Calculated properties

Formula  Theory  Length of the breaking C-I bond in the transition state [Å]  Magnitude of the imaginary frequency at the transition state in the rigid-slab approximation [cm^-1]  q_Bader(ads) at the TS [e]  ZPE correction to E_a,fwd [eV]
the reaction CH3I* → CH3* + I* on Si-terminated MnP-type RhSi(011) (axes b < a < c)  rev-vdW-DF2  2.62  337  -0.13  -0.04
the reaction CH2CH2I* → C2H4* + I* on Ir(111)  rev-vdW-DF2  2.62  150  0.13  -0.07
CH3I* → CH3* + I* on the Si-terminated NbSi2(10-12) surface  rev-vdW-DF2  2.72  262  -0.32  -0.07
the reaction CH3I* → CH3* + I* on Cu(111)  rev-vdW-DF2  2.85  292  -0.19  -0.08
the reaction CH3I* → CH3* + I* on Al-terminated θ-CuAl2(001)  rev-vdW-DF2  2.58  332  -0.47  -0.05